Computed values

Calculations on CuPtO4 (P21/c) with r²SCAN+U yield a mean atomic volume of 10.3 A^3/atom. With r²SCAN+U, we obtain for Cs$_2$LiCeI$_6$ (Fm-3m, No. 225) a mean atomic volume of 45.4 A^3/atom. With r²SCAN, we obtain for Pd$_3$Se$_2$S (P4$_2$/mbc, No. 135) a mean atomic volume of 19.2 A^3/atom. Calculations on SrAu$_2$Al$_2$ (P4/nmm, No. 129) with r²SCAN yield a mean atomic volume of 21.2 A^3/atom. With r²SCAN, we obtain for Y5Ru2Au (I4/mcm) a mean atomic volume of 24.2 A^3/atom. With r²SCAN+U+rVV10, we obtain for TlCo$_2$SbCl$_8$ (C2/m, No. 12) a mean atomic volume of 27.6 A^3/atom. With r²SCAN, we obtain for Rh$_4$PtIn$_5$ (P4/mmm, No. 123) a mean atomic volume of 16.7 A^3/atom. With r²SCAN, we obtain for IrPdCuSn (F-43m) a mean atomic volume of 15.1 A^3/atom.